Calculated properties

Compound, Symmetry, Case, Method, Remark, Result
NaZnIrH6, F-43m, -, DFT (r2SCAN), without LO-TO splitting, highest zone-center phonon 2184 cm⁻¹
Cs2Na2PoTe, Imma, -, DFT (PBEsol), -, electron effective mass 0.20 electron masses
Pt2Se8SnTi, "P2/m, No. 10", -, hybrid DFT (HSE06), -, calculated band gap 0.55 eV
Ba2S2Se, "Cmc21, No. 36", -, DFT (r2SCAN), -, highest zone-centre vibration of the computed cell 315.0 cm⁻¹; energy of mixing from Ba2Se3 and Ba2S3 in the Cmc21 structure 4.160 meV/atom
Hf2PtSe3STe2, Cm, +1% biaxial strain in the (001) plane, M05, -, calculated smallest direct gap 1.819 eV
CdSe2Te2Zn3, "Amm2, No. 38", -, hybrid DFT (HSE06), -, density 5.453 g/cm³; mean distance to the nearest neighbour 2.565 Å; lattice constant a 4.254 Å; lattice constant b 8.569 Å; lattice constant c 12.06 Å; mean distance from Te to its 4 nearest neighbours 2.680 Å
Al5Bi3Se3, "Pmm2, No. 25", -, PET-MAD-S 1.6 (machine-learned potential), -, lowest optical phonon at the zone centre (negative if imaginary) 35.55 cm⁻¹; mean lattice thermal conductivity at 300 K 6.451 W/(m K); mean lattice thermal conductivity at 300 K with a single isotope of each element 6.552 W/(m K)
BeSeSnTe, "P63mc, No. 186", -, r2SCAN+rVV10, -, formation energy -0.37 eV per atom
C2LaNY2, "P-3m1, No. 164", "(0001) biaxial strain, ε = -1%", DFT (r2SCAN), -, volume 16.9 Å³ per atom
Br4InK3, "I4/mmm, No. 139", -, MN15-L, -, hole mass (harmonic mean over directions) 0.455 m_e
Y3PdAg2, P-3m1, on the lattice of Y3PdZn2, hybrid DFT (HSE06), -, calculated band gap 0.00 eV
CaO3, Aea2, +0.5% biaxial strain in the (001) plane, DFT (LDA), -, calculated band gap 2.09 eV
MgO3Pt, "Cmcm, No. 63", -, hybrid DFT (HSE06), -, calculated smallest direct gap 3.680 eV; hole mass (harmonic mean over directions) 2.075 m_e
YScIn2N4, P4mm, -, SevenNet-l3i5+D3(BJ) (machine-learned potential), -, volume 12.9 Å³ per atom
AsBaBrMg, "P4/nmm, No. 129", -, DFT (PBEsol), -, volume 28.3 Å³ per atom
Ir3Sc4, "R-3m, No. 166", -, DFT (r2SCAN), -, resistivity from phonons at 300 K (in the basal plane) 25.29 μΩ cm; resistivity from phonons at 300 K (along c) 22.20 μΩ cm; electron-phonon coupling constant λ 0.291; electrons' mean free path at 300 K 7.079 nm
Na6In2As3P, Cm, -, AM05, -, calculated band gap 0.52 eV
CaSbO2Cl, P21/m, "+2% biaxial strain in the (001) plane, other dimensions held", DFT (r2SCAN), without LO-TO splitting, highest zone-center phonon 644 cm⁻¹
BaLaNi2Sb2, P-3m1, -, DFT (LDA), -, calculated band gap 0.00 eV
Zn2SiO4-III, Pnma, +1% biaxial strain in the (010) plane, DFT (PBEsol), without LO-TO splitting, highest zone-center phonon 995 cm⁻¹
Al4NbZr, "F-43m, No. 216", -, SCAN+rVV10, -, volume 16.5 Å³ per atom
AgRh2Y3, "P4/mmm, No. 123", "(001) biaxial strain, ε = -0.75%", DFT (PBEsol), -, lowest optical phonon at the zone centre (negative if imaginary) 61.75 cm⁻¹
In2SSe, "R3m, No. 160", -, MACE-MPA-0 (machine-learned potential), -, lowest optical phonon at the zone centre (negative if imaginary) 43.79 cm⁻¹
Cd7S4Se3, R3m, -, B3LYP, -, calculated smallest direct gap 1.843 eV
Mg2LaYPd2Si4, C222, -, LAK, -, density of states within about 0.4 eV of the Fermi level 0.234 states/eV per atom
Cl4PoTe3, "Cm, No. 8", -, rVV10, -, bulk modulus 22 GPa
AlO4W, "Cmmm, No. 65", "[001] axis strained by -4.5%, remaining dimensions unchanged", hybrid DFT (HSE06), -, "density of states within about 0.2 eV of the Fermi level 0.078 states/eV per atom; energy relative to the unstrained cell 33.55 meV/atom; uniaxial stress, positive in tension -25.32 GPa"
Ta4NiCo, I422, +1.5% uniaxial strain along [001], DFT (PBEsol), without LO-TO splitting, highest zone-center phonon 322 cm⁻¹
CSSc2, "R3m, No. 160", -, SevenNet-0 (machine-learned potential), -, formation energy -1.34 eV per atom
Ag2AlBSe2Te2, "C2, No. 5", -, DFT (PBEsol), -, volume 23.9 Å³ per atom
NaSSeY, "Cmm2, No. 35", in the unit cell of YAgSSe, evGW0@PBEsol, -, calculated smallest direct gap 3.389 eV
Au2P2SSe3, "P1, No. 1", -, BEEF-vdW, -, formation energy -0.03 eV per atom